First-principles data

1. chalcopyrite AgGaSe2 in I-42d, In substituting for Ga, 1 in 8: r²SCAN cell length a 6.033 Å, c-axis lattice parameter 11.11 Å, average nearest-neighbor distance at the 4-coordinate dopant site 2.594 Å, per-atom volume change ΔV/V0 1.572 %
2. LiSrBi in Pnma, No. 62, Ba(Sr) defect, 1 in every 8 substituted: r²SCAN cell length a 8.255 Å, b-axis length 4.937 Å, c-axis lattice parameter 8.688 Å, average nearest-neighbor distance at the 16-coordinate dopant site 3.796 Å, per-atom volume change ΔV/V0 1.607 %
3. MoSi7C8 in P3m1, No. 156, Ge(Si) defect (site 3 of 7), 4.76% Ge-doped: r²SCAN cell length a 3.094 Å, c-axis lattice parameter 20.67 Å, average nearest-neighbor distance at the 4-coordinate dopant site 1.963 Å, per-atom volume change ΔV/V0 0.584 %
4. Ta4Co5Sb5 in I-4, No. 82, Ni(Co) defect (7-fold site), 1 in every 10 substituted: r²SCAN cell length a 9.269 Å, c-axis lattice parameter 5.916 Å, average nearest-neighbor distance at the 7-coordinate dopant site 2.542 Å, per-atom volume change ΔV/V0 0.232 %
5. TaPt in P4/nmm, No. 129, Pd(Pt) defect, 1 in every 16 substituted: r²SCAN cell length a 3.341 Å, c-axis lattice parameter 5.977 Å, average nearest-neighbor distance at the 14-coordinate dopant site 2.963 Å, per-atom volume change ΔV/V0 -0.122 %
6. Ba3Zn2Ge2 in Immm, No. 71: r²SCAN cell length a 4.438 Å, b-axis length 4.950 Å, c-axis lattice parameter 19.75 Å, crystal density 5.266 g/cc, average nearest-neighbour interatomic distance 2.956 Å, average distance from Zn to its 3 nearest neighbors 2.592 Å
7. NaScBi2O6 in R3, No. 146, Te(Bi) defect (site 1 of 2), 12.5% Te-doped: r²SCAN cell length a 5.593 Å, c-axis lattice parameter 15.53 Å, average nearest-neighbor distance at the 6-coordinate dopant site 1.955 Å, per-atom volume change ΔV/V0 -0.103 %
8. ScPd4As2 in P42/mnm, No. 136: r²SCAN cell length a 7.606 Å, c-axis lattice parameter 4.029 Å, crystal density 8.840 g/cc, average nearest-neighbour interatomic distance 2.509 Å, shortest nearest-neighbor distance 2.450 Å
9. CuSiO3 in Pmma, No. 51, vanadium substitutional on Cu, 25% V-doped: r²SCAN+D3(BJ) (remark: not the ground state) cell length a 9.046 Å, b-axis length 2.847 Å, c-axis lattice parameter 4.507 Å, average nearest-neighbor distance at the 4-coordinate dopant site 1.942 Å
10. Ga4BP5 in I-4m2, No. 119, Ge(P) defect (site 2 of 3), 1 in every 25 substituted: r²SCAN cell length a 3.706 Å, c-axis lattice parameter 26.90 Å, average nearest-neighbor distance at the 4-coordinate dopant site 2.300 Å, per-atom volume change ΔV/V0 0.429 %
11. Sc2Ni3Si in P63/mmc: r²SCAN cell length a 4.967 Å, c-axis lattice parameter 7.649 Å
12. TaRu3Co2Al4 in Amm2, No. 38: GGA-PBEsol cell length a 3.033 Å, b-axis length 4.179 Å, c-axis lattice parameter 20.60 Å, crystal density 9.032 g/cc, average nearest-neighbour interatomic distance 2.515 Å, shortest nearest-neighbor distance 2.418 Å
13. HfZr2MoN4 in P3m1, No. 156: r²SCAN cell length a 3.088 Å, c-axis lattice parameter 11.04 Å
14. Ca3Ga2Ge4 in C2/m, No. 12: r²SCAN cell length a 12.02 Å, b-axis length 4.058 Å, c-axis lattice parameter 8.730 Å
15. Sr2CuO2ClBr in I4mm, No. 107, La(Sr) defect (site 1 of 2), 1 in every 10 substituted: r²SCAN cell length a 3.985 Å, c-axis lattice parameter 16.80 Å, average nearest-neighbor distance at the 4-coordinate dopant site 2.420 Å, per-atom volume change ΔV/V0 0.754 %
16. YZnSn in P63/mmc, No. 194, Bi(Sn) defect, 1 in every 12 substituted: r²SCAN cell length a 4.458 Å, c-axis lattice parameter 16.23 Å, average nearest-neighbor distance at the 3-coordinate dopant site 2.784 Å, per-atom volume change ΔV/V0 0.545 %
17. Na3InSb2 in P21/c, No. 14: r²SCAN cell length a 10.40 Å, b-axis length 7.959 Å, c-axis lattice parameter 16.61 Å, conventional-cell β 92.64 °
18. Sc2PBi in R-3m, No. 166: r²SCAN cell length a 3.929 Å, c-axis lattice parameter 20.26 Å, crystal density 6.068 g/cc, average nearest-neighbour interatomic distance 2.759 Å, shortest nearest-neighbor distance 2.684 Å
19. BeZn3Te4 in P3m1, No. 156, Sb(Te) defect (site 3 of 4), 1 in every 16 substituted: r²SCAN cell length a 4.216 Å, c-axis lattice parameter 14.04 Å, average nearest-neighbor distance at the 4-coordinate dopant site 2.544 Å, per-atom volume change ΔV/V0 -0.372 %
20. Pd12Ag3Ge in P4/mmm, No. 123: r²SCAN cell length a 4.002 Å, c-axis lattice parameter 15.26 Å
21. In5AlP3Sb3 in Cm, No. 8, Bi(Sb) defect (next to 4 In), 1 in every 9 substituted: r²SCAN cell length a 14.44 Å, b-axis length 4.371 Å, c-axis lattice parameter 12.34 Å, average nearest-neighbor distance at the 4-coordinate dopant site 2.828 Å, per-atom volume change ΔV/V0 0.486 %
22. Cd8Se3Te5 in Cm, No. 8: HSE06 cell length a 9.059 Å, b-axis length 18.11 Å, c-axis lattice parameter 7.838 Å
23. Ag2GeS3 in Cc, No. 9, Pb(Ag) defect (site 1 of 2), 1 in every 12 substituted: GGA-PBEsol (remark: doubtful) cell length a 6.691 Å
24. Mg5Zn2O7 in Immm, No. 71, Ca(Mg) defect (site 1 of 3), 20% Ca-doped: HSE06 cell length a 3.031 Å, b-axis length 4.365 Å, c-axis lattice parameter 21.33 Å, average nearest-neighbor distance at the 6-coordinate dopant site 2.255 Å, per-atom volume change ΔV/V0 7.022 %
25. GaAlO3 in Cm, No. 8, Pb(Ga) defect (site 2 of 3), 1 in every 9 substituted: HSE06 cell length a 16.11 Å, b-axis length 3.100 Å, c-axis lattice parameter 6.151 Å, average nearest-neighbor distance at the 6-coordinate dopant site 2.290 Å, per-atom volume change ΔV/V0 2.551 %
26. CsCeCuS3 in Cmcm, No. 63, La(Ce) defect, 1 in every 6 substituted: GGA-PBEsol cell length a 4.011 Å, b-axis length 15.02 Å, c-axis lattice parameter 10.45 Å, average nearest-neighbor distance at the 6-coordinate dopant site 2.819 Å, per-atom volume change ΔV/V0 1.290 %
27. RbLiCdS2 in I-4m2, No. 119, Be(Li) defect, 1 in every 5 substituted: r²SCAN cell length a 4.245 Å, c-axis lattice parameter 13.91 Å, average nearest-neighbor distance at the 4-coordinate dopant site 2.221 Å, per-atom volume change ΔV/V0 2.766 %
28. stannite Cu2HgGeS4 in I-42m, No. 121, In(Hg) defect, 1 in every 4 substituted: r²SCAN cell length a 5.548 Å, c-axis lattice parameter 10.43 Å, average nearest-neighbor distance at the 4-coordinate dopant site 2.541 Å, per-atom volume change ΔV/V0 0.870 %
29. Zr2Pd2Cu2GaAl in P-4m2, No. 115, In(Pd) defect, 25% In-doped: r²SCAN cell length a 4.484 Å, c-axis lattice parameter 6.494 Å, average nearest-neighbor distance at the 8-coordinate dopant site 2.882 Å, per-atom volume change ΔV/V0 3.585 %
30. Ta3B2 in P4/mbm, Ga substituting for B, 25% Ga: r²SCAN cell length a 6.392 Å, c-axis lattice parameter 3.311 Å, average distance from the dopant site to its nearest neighbor 2.169 Å, per-atom volume change ΔV/V0 7.654 %
31. HfZrTi2Si8 in Pmm2, No. 25, Lu(Zr) defect, 1 in every 4 substituted: r²SCAN cell length a 3.604 Å, b-axis length 3.614 Å, c-axis lattice parameter 14.17 Å, average nearest-neighbor distance at the 10-coordinate dopant site 2.817 Å, per-atom volume change ΔV/V0 0.505 %
32. Ga7P3As4 in Imm2, No. 44: r²SCAN cell length a 3.944 Å, b-axis length 3.944 Å, c-axis lattice parameter 38.98 Å